Computed values

compound & space group & functional & surface energy γ [J m⁻²] \\
\hline
MgBeSe$_{2}$(120) slab & Pna2$_{1}$, No. 33 & r2SCAN meta-GGA & 0.47 \\